First-principles data

HSE06 gives TcPdO$_5$ (P1, #1) a maximum absolute site-projected moment within O spheres of 0.57 μ_B.
HSE06 gives PdCu$_2$F$_8$ (P2$_1$/c, #14) a maximum absolute site-projected moment within Cu spheres of 0.81 μ_B.